First-principles data

| Formula | Space group | System | Theory | Remark | Result |
|---|---|---|---|---|---|
| BaCu₂Ga₂Sr | No. 164 | - | HSE06 | - | bulk modulus B0 39 GPa |
| InAl3Sb4 | Cm | - | HSE06 | - | computed smallest direct gap 1.618 eV |
| Au₈FeMnSc₂ | No. 139 | - | PBEsol | - | V/N 16.8 A^3/atom |
| K₃Pr₂S₆Y | No. 12 | - | HSE06 | - | net magnetization 0.33 Bohr magnetons per atom |
| AgCuHgPbSe₄ | No. 82 | - | r2SCAN | - | crystallographic density Dx 6.836 g/cm³; mean NN distance 2.501 angstrom; unit-cell parameter a 6.083 angstrom; c-axis lattice parameter 11.75 angstrom; average nearest-neighbor distance at the 4-coordinate Pb site 2.722 angstrom |
| C₂Cr₂Sr | No. 139 | (001)-plane biaxial strain: -0.5% | PBEsol+DMFT | - | highest long-lived on-site d-electron moment in the paramagnetic (PM) phase 0.556 μ_B; maximum instantaneous local moment of a d shell 1.957 μ_B; QP mass enhancement 1.487 |
| Al₄InP₅ | No. 160 | (0001)-plane biaxial strain: -0.5% | r2SCAN | - | lowest Γ-point phonon frequency excluding acoustic modes (imaginary reported as negative) 54.42 cm^-1; orientation-averaged phonon thermal conductivity at 300 K 39.35 W/m-K; lattice thermal conductivity perpendicular to the c axis at 300 K 51.21 W/m-K; lattice thermal conductivity (κxx + κyy + κzz)/3 at 300 K with one isotope per element 39.40 W/m-K |
| GaNb₂ | No. 189 | - | r²SCAN-L | - | V/N 17.3 A^3/atom |
| AgGeHgNaSSe₃ | No. 1 | - | r²SCAN+D3(BJ) | - | computed smallest direct gap 0.720 eV |
| AgI₆NaSn₂ | No. 146 | - | PBEsol | without LO-TO splitting | maximum zone-center phonon frequency (no LO-TO splitting) 141 cm^-1 |
| AlCLa₃ | No. 221 | - | LDA | - | V/N 26.4 A^3/atom |
| RbCsS | F-43m | - | r2SCAN | - | bulk modulus B0 16 GPa |
| Al₃Sc₂ | No. 83 | - | r2SCAN | - | crystallographic density Dx 3.044 g/cm³; mean NN distance 2.882 angstrom; unit-cell parameter a 6.688 angstrom; c-axis lattice parameter 4.167 angstrom; average nearest-neighbor distance at the 12-coordinate Sc site 2.991 angstrom |
| AlYO3 | P21/m | - | PBEsol | without LO-TO splitting | maximum zone-center phonon frequency (no LO-TO splitting) 717 cm^-1 |
| N₃ScW | No. 40 | - | LDA | - | computed smallest direct gap 1.645 eV |
| Al₂TaZn | No. 119 | - | SevenNet-0 (machine-learned potential) | - | formation energy per atom -0.26 eV atom⁻¹ |